formula; space group; case; functional; remark; result
BaY₂NiO₅; Immm; (011) face; r²SCAN; -; specific surface energy 1.07 J m⁻²
Fe4Ni5; I4/mmm; -; r²SCAN; -; E_form -0.08 eV/atom
ThIr₂Si₂; I4/mmm; (105) face; r²SCAN; -; specific surface energy 1.76 J m⁻²
W₁₈Si₃₆C; Pm; treated as non-magnetic; r²SCAN; -; "theoretical density 9.80 g/cm3; cohesive energy E_c 6.02 eV/atom; electronic density of states at the Fermi level N(E_F) 0.079 per eV per atom"
Ta₂NbC₂; C2/c; cobalt interstitial defect (Coᵢ); r²SCAN; -; "interstitial cobalt binding energy -2.85 eV; excess volume of the cell with one added Co atom over the pristine cell 12.1 Å^3; ΔM_tot of the cell on adding one Co atom 0.00 Bohr magnetons"
ordered SiSe₀.₈₇₅S₀.₁₂₅; P-1; -; r2SCAN+D4; -; bulk modulus 26 GPa
Rb₂SiS₃; C2/m; (11-1) face; r²SCAN; about 0.8 eV more on a face of like energy; "semilocal EA 1.30 eV; semilocal ionisation potential IP = E_vac − E_V 4.56 eV"
DySnSbO₆; P312; -; r²SCAN; -; "G 78 GPa; tensile modulus 201 GPa"
Nb₂Au₃; I4/mmm; -; r2SCAN+rVV10; -; magnetic moment 0.00 μ_B/atom
La2C2Te; C2/c; -; r2SCAN+rVV10; -; "G 29 GPa; tensile modulus 77 GPa"
AlHf₆N₃; P2₁/m; -; r²SCAN; -; "G 94 GPa; tensile modulus 237 GPa"
BiSnO₂Cl; I4mm; -; r2SCAN+rVV10; -; "theoretical density 7.05 g/cm3; energy above the convex hull of competing phases 45 meV atom⁻¹; cohesive energy E_c 4.07 eV/atom"
scandium tantalate (ScTaO₄); C2/m; -; r²SCAN; -; "theoretical density 5.87 g/cm3; energy above the convex hull of competing phases 30 meV atom⁻¹; cohesive energy E_c 7.32 eV/atom"
Hf3Co2Au3; P-62m; (0001) surface; r²SCAN; -; specific surface energy 1.92 J m⁻²
BaNd₂ZnO₅; I4/mcm; -; r2SCAN+rVV10; 4f levels left out; calculated band gap 3.45 eV
Heusler Pd₂MnSn; -; -; r²SCAN; -; bulk modulus 141 GPa